RPBE//rev-vdW-DF2 gives the surface reaction SiHCl3(ads) → SiCl3(ads) + H(ads) on Ni/Si-terminated NiSi(111) initially covered with PF3 at 2.6 per nm² (cell cross-section 1.16 nm^2) a TS energy vs. gas-phase reactant of 1.74 eV and a ΔE_TS relative to the clean surface (gas-phase reference for both) of 1.02 eV. optB88-vdW//rev-vdW-DF2 predicts that the reaction Ir(acac)(CO)2* → Ir(CO)2* + acac* on Ir(211) precovered with 1.6 acac per nm² (1.82 nm² cell, acac: acetylacetonate) (remark: the same calculation in rev-vdW-DF2 missed its lab check on clean surfaces' barriers; the layer has a lower arrangement that the search missed; the barrier may be too high, as the path starts above the reactants' lowest state; the layer rearranges into a higher form than its reference, and a lower one may exist; the search may have missed a lower arrangement of the layer) has a TS energy vs. gas-phase reactant of -3.07 eV and a ΔE_TS relative to the clean surface (gas-phase reference for both) of 1.14 eV.